Calculated properties

Compound & Space group & Functional & Result \\
\hline
CaV4O6 & P21/m & HSE06 & electronic permittivity 18.2; refractive index 4.26; birefringence 4.112; reflectance below the gap 0.384; electronic polarisability 23.4 Å³ per formula unit \\
Ge$_2$V$_2$O$_7$ & No. 15 & r²SCAN+U and HSE06 & electronic permittivity 3.49; ionic permittivity 4.54; refractive index 1.87; birefringence 0.100; reflectance below the gap 0.092; electronic polarisability 15.2 Å³ per formula unit \\
CuTm₂B₄O₁₀ & P2₁/c, #14 & r²SCAN and HSE06 & electronic permittivity 3.45; ionic permittivity 6.47; refractive index 1.86; birefringence 0.053; reflectance below the gap 0.090; electronic polarisability 16.1 Å³ per formula unit \\
WF5 & C2/c & HSE06 & electronic permittivity 2.39; refractive index 1.55; birefringence 0.110; reflectance below the gap 0.046; electronic polarisability 6.21 Å³ per formula unit \\
In$_2$ScYO$_6$ & No. 146 & r2SCAN & electronic permittivity 4.23; ionic permittivity 10.3; refractive index 2.06; birefringence 0.054; reflectance below the gap 0.119; electronic polarisability 16.0 Å³ per formula unit \\
Ga$_4$CaSrO$_8$ & No. 44 & r2SCAN & electronic permittivity 3.27; ionic permittivity 10.3; refractive index 1.81; birefringence 0.053; reflectance below the gap 0.083; electronic polarisability 19.4 Å³ per formula unit \\
AgCd2AlO4 & I-42m & r2SCAN & electronic permittivity 4.69; ionic permittivity 8.13; refractive index 2.17; birefringence 0.018; reflectance below the gap 0.136; electronic polarisability 15.1 Å³ per formula unit \\
ThPr$_2$S$_5$ & No. 62 & HSE06 & electronic permittivity 6.90; refractive index 2.63; birefringence 0.031; reflectance below the gap 0.201; electronic polarisability 30.4 Å³ per formula unit \\
LiCa$_2$C$_3$H & No. 127 & r2SCAN & electronic permittivity 6.23; ionic permittivity 28.5; refractive index 2.50; birefringence 0.232; reflectance below the gap 0.183; electronic polarisability 13.1 Å³ per formula unit \\
huangite (CaAl$_6$S$_4$O$_{28}$H$_{12}$) & - & r²SCAN and r²SCAN+rVV10 & electronic permittivity 2.56; ionic permittivity 4.00; refractive index 1.60; birefringence 0.019; reflectance below the gap 0.053; electronic polarisability 37.5 Å³ per formula unit \\
SnSe$_5$ & No. 12 & r²SCAN and r²SCAN+rVV10 & electronic permittivity 14.9; refractive index 3.87; birefringence 1.351; reflectance below the gap 0.347; electronic polarisability 29.9 Å³ per formula unit; highest polar longitudinal frequency 270 cm-1 \\
Cs$_3$B$_{12}$H$_{12}$Br & No. 166 & r2SCAN & electronic permittivity 2.86; ionic permittivity 2.53; refractive index 1.69; birefringence 0.003; reflectance below the gap 0.066; electronic polarisability 34.5 Å³ per formula unit \\
NiCa$_2$SbO$_6$ & No. 2 & HSE06 & electronic permittivity 5.10; refractive index 2.26; birefringence 0.250; reflectance below the gap 0.149; electronic polarisability 15.7 Å³ per formula unit \\
BaMoO3(SeO3) & P21/c & r2SCAN & electronic permittivity 3.75; ionic permittivity 9.05; refractive index 1.94; birefringence 0.159; reflectance below the gap 0.102; electronic polarisability 15.3 Å³ per formula unit \\
CsBr$_2$F & No. 123 & HSE06 & electronic permittivity 3.13; refractive index 1.77; birefringence 0.673; reflectance below the gap 0.077; electronic polarisability 12.8 Å³ per formula unit \\
NiMg$_2$O$_4$ & No. 74 & HSE06 & electronic permittivity 4.93; refractive index 2.22; birefringence 0.645; reflectance below the gap 0.144; electronic polarisability 9.50 Å³ per formula unit \\